First-principles data

Crystal; Case; Theory; Remark; Result
clean W(110) surface; "(cyclopentadienyl)tris(dimethylamido)hafnium adsorbed on a full inhibitor layer of 3-hexyne (bound by hexyne → C6H9* + ½ H2; 3.4 per nm²), 1.48 nm² cell"; transition-state theory on r²SCAN+rVV10; "not checked against measurements; with estimated vibrations"; "Arrhenius activation energy E_a,des for desorption of the intact molecule, T = 250 °C 0.71 eV; log10 of the frequency factor for molecular desorption in s⁻¹ at 250 °C 19.1; log10 of the rate coefficient for molecular desorption in s⁻¹ at 150 °C 10.6; log10 of the rate coefficient for molecular desorption in s⁻¹ at 250 °C 12.2"
amorphous SiO2 film surface with an areal OH density of 4.1/nm²; "MoCl5 adsorbed on a full inhibitor layer of CF3COOH (bound by CF3COOH + OH* → C2O2F3* + H2O; 3.4 per nm²), less one molecule per cell,, 1.45 nm² cell"; transition-state theory on optB88-vdW//r²SCAN+rVV10; "not checked against measurements; one patch of a glass that a learned potential made; the slab has a lower form; with estimated vibrations"; "Arrhenius activation energy E_a,des for desorption of the intact molecule, T = 400 °C 0.74 eV; log10 of the rate coefficient for molecular desorption in s⁻¹ at 250 °C 9.4; log10 of the rate coefficient for molecular desorption in s⁻¹ at 400 °C 11.0; log10 of the rate coefficient for molecular desorption in s⁻¹ at 550 °C 12.0"
a-Si3N4 with 4.3 NH2/nm² and 4.3 NH/nm²; "MoOF4 adsorbed on a full inhibitor layer of acetic acid (bound by AcOH + NH2* → C2H3O2* + NH3; 4.3 per nm²), 1.16 nm² cell"; transition-state theory on rev-vdW-DF2//r²SCAN+rVV10; "not checked against measurements; one patch of a glass that a learned potential made; the slab has a lower form; with estimated vibrations"; "Arrhenius activation energy E_a,des for desorption of the intact molecule, T = 400 °C 0.97 eV; log10 of the rate coefficient for molecular desorption in s⁻¹ at 250 °C 6.5; log10 of the rate coefficient for molecular desorption in s⁻¹ at 400 °C 8.6; log10 of the rate coefficient for molecular desorption in s⁻¹ at 550 °C 10.0"
amorphous Al2O3 film surface with an areal OH density of 7.2/nm²; "MoOF4 adsorbed on a full inhibitor layer of (dimethylamino)trimethylsilane (bound by SiMe3(NMe2) + H* → SiC3H9* + C2H7N; 2.7 per nm²), 1.11 nm² cell"; transition-state theory on HSE06-D3(BJ)//r²SCAN+rVV10; "not checked against measurements; one patch of a glass that a learned potential made; the slab has a lower form; with estimated vibrations"; "Arrhenius activation energy E_a,des for desorption of the intact molecule, T = 400 °C 0.66 eV; log10 of the rate coefficient for molecular desorption in s⁻¹ at 250 °C 10.6; log10 of the rate coefficient for molecular desorption in s⁻¹ at 400 °C 12.1; log10 of the rate coefficient for molecular desorption in s⁻¹ at 550 °C 13.0"
clean Ru(0001) surface; "Hf(NO3)4 adsorbed on a full inhibitor layer of acetic acid (bound by AcOH → C2H3O2* + ½ H2; 7.6 per nm²), less one molecule per cell,, 1.57 nm² cell"; transition-state theory on r²SCAN+rVV10; "not checked against measurements; the adsorbed precursor has a lower state, perhaps behind a barrier; the adsorbed precursor is ionized, so this holds only at about one per cell; with estimated vibrations"; "Arrhenius activation energy E_a,des for desorption of the intact molecule, T = 250 °C 0.70 eV; log10 of the frequency factor for molecular desorption in s⁻¹ at 250 °C 17.7; log10 of the rate coefficient for molecular desorption in s⁻¹ at 150 °C 9.3; log10 of the rate coefficient for molecular desorption in s⁻¹ at 250 °C 10.9; log10 of the rate coefficient for molecular desorption in s⁻¹ at 350 °C 12.0"
clean Mo(110) surface; "MoCl5 adsorbed on a full inhibitor layer of acetylacetone (enol) (bound by Hacac → C5H7O2* + ½ H2; 3.3 per nm²), less one molecule per cell,, 1.54 nm² cell"; transition-state theory on optB88-vdW//r²SCAN+rVV10; "not checked against measurements; with estimated vibrations"; "Arrhenius activation energy E_a,des for desorption of the intact molecule, T = 400 °C 2.99 eV; log10 of the rate coefficient for molecular desorption in s⁻¹ at 250 °C -10.8; log10 of the rate coefficient for molecular desorption in s⁻¹ at 400 °C -4.3; log10 of the rate coefficient for molecular desorption in s⁻¹ at 550 °C -0.3"
HfO2 (amorphous, bare surface); MoO2Cl2 adsorbed, 1.19 nm² cell; transition-state theory on rev-vdW-DF2//r²SCAN+rVV10; "this method missed its lab check on desorption; one patch of a glass that a learned potential made"; "Arrhenius activation energy E_a,des for desorption of the intact molecule, T = 250 °C 2.52 eV; log10 of the rate coefficient for molecular desorption in s⁻¹ at 150 °C -12.0; log10 of the rate coefficient for molecular desorption in s⁻¹ at 250 °C -6.2; log10 of the rate coefficient for molecular desorption in s⁻¹ at 350 °C -2.4; log10 of the rate coefficient for molecular desorption in s⁻¹ at 450 °C 0.4"